Calculated properties

Crystal & Symmetry & Case & Theory & ΔE$_{sub}$ [eV] \\
\hline
Hf2Ti3Rh & R-3m & Co substituting for Rh, 1 in 4 & PBEsol & 0.96 \\
defect chalcopyrite ZnAl$_2$Te$_4$ & - & Pb on the Al site (site 2 of 2), 1 out of 10 & r²SCAN & 1.52 \\